First-principles data

r2SCAN+rVV10 run on Cs2Au in P63/mmc, (11-28) surface finished: surface energy = 0.10 J/m2
r²SCAN run on GaInSc4(21-30) in P-6m2, hexagonal finished: surface energy = 1.33 J/m2
r²SCAN run on GaBeAsTe(110) in I212121, orthorhombic finished: surface energy = 0.65 J/m2
r²SCAN run on Ti2Ni4Pd5Al in P4/mmm, (100) surface, no spin finished: surface energy = 2.19 J/m2
r2SCAN+rVV10 run on HfK2O3(112) in Immm, orthorhombic finished: surface energy = 0.56 J/m2
r²SCAN run on Zr4W3Re5 in Amm2, (102) surface finished: surface energy = 3.12 J/m2
r²SCAN run on Au2ZnSiSe4(211) in I-4, tetragonal (remark: perhaps lowered by a distortion) finished: surface energy = 0.17 J/m2
r²SCAN run on Ga2Ti3N2(0001) in P-3m1, trigonal finished: surface energy = 0.74 J/m2
r²SCAN run on Hf2Ac2O7(110) in Fd-3m, cubic finished: surface energy = 1.34 J/m2
r²SCAN run on MgRh2IrSnGe in Pnma, (001) surface finished: surface energy = 1.32 J/m2
r²SCAN run on NaY2Al7C7 in P63/mmc, (0001) surface (remark: may be polar) finished: surface energy = 1.10 J/m2
r²SCAN run on Ti4LaSr3O12(210) in Im-3, cubic finished: surface energy = 1.56 J/m2
r2SCAN+rVV10 run on IrBa2(10-11) in P63/mmc, hexagonal (remark: perhaps lowered by a distortion) finished: surface energy = 0.25 J/m2
r²SCAN run on AlRe5WV3(101) in I4/mmm, tetragonal finished: surface energy = 3.53 J/m2
r²SCAN run on PtLa2(112) in Pnma, orthorhombic finished: surface energy = 0.86 J/m2
r²SCAN run on Bi11MnO29S6F(1-10) in P1, triclinic finished: surface energy = 0.40 J/m2
r2SCAN+rVV10 run on TlCaF5·H2O(110) in Cm, monoclinic finished: surface energy = 0.45 J/m2
GGA-PBEsol run on AlNi4Ca(110) in Cmmm, orthorhombic, non-spin-polarized finished: surface energy = 1.69 J/m2
r2SCAN+rVV10 run on Pd4Au3Bi in I4/mmm, (118) surface finished: surface energy = 1.29 J/m2
r²SCAN run on WLu2O6(11-1) in P2/c, monoclinic finished: surface energy = 1.20 J/m2
r²SCAN run on Al4Zn3Pd8Ge(321) in Pm-3m, cubic finished: surface energy = 1.35 J/m2
r2SCAN+rVV10 run on Pt3Mg(01-12) in R-3m, rhombohedral finished: surface energy = 1.52 J/m2
r²SCAN run on PdNiTi(001) in P4/nmm, tetragonal, non-spin-polarized finished: surface energy = 1.54 J/m2
r²SCAN run on iron monoboride(110) in I41/amd, tetragonal finished: surface energy = 2.21 J/m2